Within r2SCAN, C on Si's site next to P on Si's site in 3C-SiC [F-43m] (3C polytype, charge +1, Cs symmetry, local vibrational mode: the 3rd highest of 6, mostly of atoms other than the defect's C and P, in a phonon gap) is found to have a kinetic-energy fraction of the mode carried by the higher-contributing of 2 C atoms 1.67 Å from the defect's C of 0.19, a fractional contribution to the mode kinetic energy from the lesser contributor of 2 carbon atoms 1.67 Å from the defect's carbon of 0.18, a proportion of the vibrational mode's kinetic energy localised on one carbon atom 1.69 Å from the defect's carbon of 0.10, a kinetic energy fraction of the mode localized on the larger contributor of the 2 C neighbors at 1.81 Å from the defect P of 0.08, a lower of the kinetic energy distribution (KED) fractions for the 2 carbon atoms 1.81 Å from the defect's phosphorus of 0.06 and a mode KE fraction on one nearby C of 0.04.
Within r2SCAN, O_{Sb} in zinc-blende GaSb [F-43m, #216] (charge +1, C3v symmetry, local vibrational mode: the highest of 3, 2-fold degenerate) is found to have a fractional contribution of the defect's oxygen atom to the kinetic energy of the mode of 0.92, a kinetic energy fraction of the mode localised on the largest contributor of the 3 Ga neighbours at 2.03 Å from the defect O of 0.02, a 2nd largest fractional contribution to the mode kinetic energy among the 3 Ga neighbours 2.03 Å away from the O of the defect of 0.02 and a 3rd highest kinetic energy distribution (KED) fraction among the 3 gallium atoms 2.03 Å from the defect's oxygen of 0.02.